transition-state theory on optB88-vdW//r²SCAN+rVV10 run on amorphous SiO₂ with 4.1 OH/nm², reaction O-H* + TiCl4 → O-TiCl3* + HCl at a full inhibitor layer of bis(dimethylamino)dimethylsilane (bound by SiMe2(NMe2)2 + H* → SiC4H12N* + C2H7N; 2.1 per nm²), 10 Pa gas pressure, 1.45 nm² cell (remark: not checked against measurements; one patch of a glass that a learned potential made; the slab has a lower form; with estimated vibrations) finished: log10 of the net rate per site in s⁻¹, ignoring competing reactions (150 °C) = 0.9, log10 of the net rate per site in s⁻¹, ignoring competing reactions (250 °C) = 0.7, log10 of the net rate per site in s⁻¹, ignoring competing reactions (350 °C) = 0.5